DFT results

With PBEsol, we obtain for ZnCN2 (R-3m) an average electron effective mass of 0.69 m0. With PBEsol, we obtain for tetragonal BeAg₂GeS₄ (I-4) an average electron effective mass of 0.20 m0. With r2SCAN+SOC, we obtain for monoclinic Ba₂SnS₄ (P2₁/m) an average electron effective mass of 0.52 m0. With r2SCAN, we obtain for monoclinic YSc₂In₃TeS₅ (Cm) an average electron effective mass of 0.72 m0. Calculations on NaAgPtCl6 (P312) with r2SCAN yield an average electron effective mass of 1.77 m0. With PBEsol, we obtain for tetragonal GaAl₂N₃ (I-4m2) (remark: doubtful) an average electron effective mass of 0.38 m0. Calculations on Sr2CdI6 (P-31m) with r2SCAN+D4 (remark: doubtful) yield an average electron effective mass of 0.49 m0. With HSE06, we obtain for tetragonal Ca₂AlNbO₆ (I4/m) an average electron effective mass of 1.24 m0. Calculations on RaPbTeO6 (P312) with r2SCAN yield an average electron effective mass of 0.42 m0. With r2SCAN, we obtain for tetragonal KTaN₂ (I-42d) (remark: doubtful) an average electron effective mass of 0.61 m0. With r2SCAN+D3(BJ)-ATM+SOC, we obtain for SrGaBS4 (P4/nbm) (remark: doubtful) an average electron effective mass of 0.48 m0. With r2SCAN, we obtain for rhombohedral CsBaF₃ (R3c) an average electron effective mass of 0.49 m0. Calculations on orthorhombic aluminum arsenate (AlAsO₄) (Cmmm) with LDA yield an average electron effective mass of 0.30 m0. With TM, we obtain for Be3MgSeTe3 (R3m) an average electron effective mass of 0.39 m0. Calculations on cubic Li₃TaTe₄ (P-43m) with mTASK yield an average electron effective mass of 1.57 m0. Calculations on trigonal Lu₂In₃Ga₃N₈ (P3m1) with LDA yield an average electron effective mass of 0.13 m0. With PBEsol, we obtain for cubic TiPdGe (F-43m) an average electron effective mass of 1.12 m0. Calculations on tetragonal BeCN₂ (I-4m2) with r2SCAN yield an average electron effective mass of 0.74 m0. With rev-vdW-DF2, we obtain for tetragonal MgZnCdHgSe₄ (I-4) an average electron effective mass of 0.06 m0. With r2SCAN, we obtain for Zn6SeTe5 (P3m1) an average electron effective mass of 0.16 m0. With mBEEF, we obtain for BaH2CdO2Cl2 (P3m1) an average electron effective mass of 0.55 m0. Calculations on MgSnGe2O4 (I4mm) with rVV10 yield an average electron effective mass of 0.55 m0. Calculations on tetragonal Na₂AgPO₄ (I-42m) with mBJ yield an average electron effective mass of 0.60 m0. With PBEsol, we obtain for orthorhombic PbHgSTe (Pmm2) (remark: doubtful: it relaxed to a cell whose proportions differ from the given one's by over 8%) an average electron effective mass of 0.40 m0.